Simulation summary

formula; symmetry; case; functional; remark; result
β-Si3N4; P63/m; +0.5% biaxial strain in the (0001) plane; PET-OMat-S (machine-learned potential); -; "energy relative to the unstrained cell 0.872 meV/atom; mean in-plane stress, positive in tension 2.621 GPa"
Ag3AuCu2Sn2; Pm; +1.5% biaxial strain in the (010) plane; PBEsol; doubtful; energy relative to the unstrained cell 2.021 meV/atom
strontium zinc tungstate (Sr2ZnWO6); P2_1/c; -0.75% biaxial strain in the (001) plane; WC; -; "energy relative to the unstrained cell 0.863 meV/atom; mean in-plane stress, positive in tension -1.481 GPa"
NiAl7; C2/m; -1.5% biaxial strain in the (001) plane; PBEsol; -; "energy relative to the unstrained cell 3.893 meV/atom; mean in-plane stress, positive in tension -3.016 GPa"
SnTa2Zn; Pmmm; +1.6% biaxial strain in the (001) plane; PET-OMAD-S (machine-learned potential); -; "energy relative to the unstrained cell 8.309 meV/atom; mean in-plane stress, positive in tension 4.730 GPa"
ScInAlN3; Imm2; +0.8% uniaxial strain along [001]; SevenNet-l3i5+D3(BJ) (machine-learned potential); -; "energy relative to the unstrained cell 0.627 meV/atom; uniaxial stress, positive in tension 2.313 GPa"
AlCoNbRu; P4mm; -0.8% biaxial strain in the (001) plane; SevenNet-0 (machine-learned potential); doubtful: it relaxed to a cell whose proportions differ from the given one's by over 8%; "energy relative to the unstrained cell 0.654 meV/atom; mean in-plane stress, positive in tension -0.943 GPa"
C15b HfNi5; -; +3% shear strain between [110] and [001]; SevenNet-0 (machine-learned potential); -; "energy relative to the unstrained cell 2.709 meV/atom; shear stress 2.345 GPa"
LaO8Ta2Y; P2; -1% biaxial strain in the (010) plane; MACE-MPA-0 (machine-learned potential); -; "energy relative to the unstrained cell 2.376 meV/atom; mean in-plane stress, positive in tension -2.879 GPa"
2H-silicon carbide; P6_3mc; +1.5% biaxial strain in the (10-10) plane; PBEsol+D3(BJ); -; "energy relative to the unstrained cell 7.281 meV/atom; mean in-plane stress, positive in tension 8.107 GPa"
C2SiTi; P3m1; +1.5% uniaxial strain along [1-100]; r2SCAN; -; "energy relative to the unstrained cell 2.462 meV/atom; uniaxial stress, positive in tension 4.571 GPa"
BaO6PbZr2; I4mm; +0.8% biaxial strain in the (001) plane; PBEsol; -; "energy relative to the unstrained cell 1.396 meV/atom; mean in-plane stress, positive in tension 2.223 GPa"
FeNi2Pt; Pmmm; +1.2% biaxial strain in the (001) plane; PET-OMat-S (machine-learned potential); -; "energy relative to the unstrained cell 3.497 meV/atom; mean in-plane stress, positive in tension 3.719 GPa"
N3NbTa2; P3; -0.8% uniaxial strain along [11-20]; SevenNet-0 (machine-learned potential); -; "energy relative to the unstrained cell 0.376 meV/atom; uniaxial stress, positive in tension -1.257 GPa"
CaO3Sr2; P-3m1; -2.4% biaxial strain in the (0001) plane; revPBE+D3; -; "energy relative to the unstrained cell 11.39 meV/atom; mean in-plane stress, positive in tension -4.871 GPa"
HT-clinoenstatite magnesium metasilicate; -; +1% uniaxial strain along [001]; PBE; -; "energy relative to the unstrained cell 0.555 meV/atom; uniaxial stress, positive in tension 1.748 GPa"